DFT results

Calculations on H2O* → OH* + H* on Ir(111) with RPBE//rev-vdW-DF2 (remark: not checked against measurements) yield a reaction energy (each species adsorbed separately) of 0.38 eV.
Calculations on SiH2I* → SiH2* + I* on Mo(321) with optB88-vdW//rev-vdW-DF2 (remark: not checked against measurements) yield a reaction energy (each species adsorbed separately) of -1.94 eV.
With rev-vdW-DF2, we obtain for RuH(PF3)* → Ru(PF3)* + H* on Ru(0001) (remark: this method puts whole depositions too far uphill; a bond is so stretched that an adsorbate may be little more than its pieces; a ligand is bound by another atom than usual) a reaction energy (each species adsorbed separately) of -0.18 eV.
Calculations on the reaction O-H* + SiH2(NEt2)2 → O-SiH(NEt2)2* + H2 (SiH2(NEt2)2 = bis(diethylamino)silane) on methyl-functionalized amorphous SiO2 (model of SiOCH) with 2.8 Si-CH3/nm² and 1.4 OH/nm² (simulation cell cross-section 1.45 nm²) with HSE06-D3(BJ)//r²SCAN+rVV10 (remark: not checked against measurements; one patch of a glass that a learned potential made; the slab may have a lower form) yield a reaction energy (from the separated reactants to the adsorbed products) of -1.93 eV, a reaction energy (from the separated reactants to the separated products) of -1.85 eV and a desorption energy of the gaseous product of 0.08 eV.
With rev-vdW-DF2, we obtain for N2O* → N2* + O* on Cu(111) (remark: not checked against measurements) a reaction energy (each species adsorbed separately) of -1.95 eV.
Calculations on CNH* -> CN* + H* on IrSi(011) with Si termination, in the b < a < c setting with r²SCAN+rVV10//rev-vdW-DF2 (remark: not checked against measurements) yield a reaction energy (each species adsorbed separately) of 0.25 eV.
With rev-vdW-DF2, we obtain for the elementary step CCHCHCC* + * → CHCHC* + C2* on Al-terminated RuAl(100) (remark: not checked against measurements) a reaction energy (each species adsorbed separately) of 0.59 eV.
Calculations on the reaction [C4H10O3Si]H* + HfCl4 → [C4H10O3Si]HfCl3* + HCl at a full inhibitor layer of butyltrihydroxysilane (bound by Si(nBu)(OH)3 + NH2* → SiC4H11O3* + NH3; 3.4 per nm²), less one molecule per cell, on amorphous Si3N4, surface groups: 4.3 NH2/nm² + 4.3 NH/nm² (simulation cell cross-section 1.16 nm²) with rev-vdW-DF2//r²SCAN+rVV10 (remark: not checked against measurements; its edge-sharing tetrahedra may be unusually reactive; one patch of a glass that a learned potential made; the reference layer relaxed to a lower form; the slab has a lower form) yield a reaction energy (from the separated reactants to the adsorbed products) of -0.75 eV and a reaction energy (from the separated reactants to the separated products) of -0.42 eV.
With rev-vdW-DF2 on r²SCAN+rVV10 geometries, we obtain for the reaction Ta-O + H2O → Ta-OH + H-O of one molecule with one Ta-O bond in vitreous Ta2O5 (scission of one 1.92 Å bond chosen for its low-energy product, with 6 O around the attacked tantalum and 2 Ta subtending 143° at the leaving oxygen) (remark: the same calculation in r2SCAN+rVV10 missed its lab check on reaction energies; a learned potential made the glass; other bonds change too; the search is unsure in glasses with a metal; the attacked bond doesn't fully break) a reaction energy (from the free gas and the empty glass, negative if favourable) of -1.11 eV.
With ωB97M-V//r²SCAN+rVV10, we obtain for the ligand transfer F* + GeCl4 → Cl* + GeFCl3, which hands Cl to a top Al atom (originally bonded to 3 O and 3 F) on fluorinated α-Al2O3(0001), with 15.3 F per nm² (1.37 nm² cell) (remark: not checked against measurements; a surface atom is also pulled from its site; the product has a lower form) a reaction energy (from the separated reactants to the separated products) of 2.84 eV and a desorption energy of the gaseous product of 0.74 eV.
Calculations on the decomposition of adsorbed N2H4 to adsorbed NH2NH and adsorbed H on the nitrogen-terminated (10-11) face of ε-TaN with optB88-vdW//rev-vdW-DF2 (remark: not checked against measurements) yield a reaction energy (each species adsorbed separately) of -1.49 eV.
With RPBE//r²SCAN+rVV10, we obtain for the reaction RuCp2 → Ru(C5H5)* + C5H5* (RuCp2 = bis(cyclopentadienyl)ruthenium) on bare Pt(111) slab (simulation cell cross-section 1.07 nm²) (remark: not checked against measurements; its electronic state is in doubt) a reaction energy (from the separated reactants to the adsorbed products, with the surface annealed) of 0.09 eV.